Computed values

amorphous indium gallium zinc oxide with an atomic ratio of In:Ga:Zn = 2:1:2, In atom (bonded to 6 O; 3.89 Å from the defect) at an O vacancy holding one H (charge -1; as H on metal; the missing O was bonded to 3 In; nearest metals In at 2.1 Å, In at 2.1 Å, In at 2.2 Å, Ga at 3.3 Å and In at 3.3 Å) / LAK on r2SCAN geometries (remark: such values missed their lab check, which had only other elements; a learned potential made the glass; metals trap two of the electrons, and in HSE06 such forms are almost never as stable as charge +1) / ¹¹⁵In C_Q: 265 MHz
underdense amorphous InGaZnO4 of density 4.75 g/cm³, In atom (bonded to 5 O at 2.03 to 2.32 Å), defect-free quenched configuration #4 / r2SCAN with semicore states (remark: such values missed their lab check, which had only other elements; a learned potential made the glass) / ¹¹⁵In C_Q: 316 MHz